Q: What does r²SCAN+U+rVV10 give for Mn(OH)3 (space group Cc)?
A: The mass per unit volume is 3.40 g cm⁻³ and the formation energy ΔE_cp relative to the most competing phases is 22 meV atom⁻¹.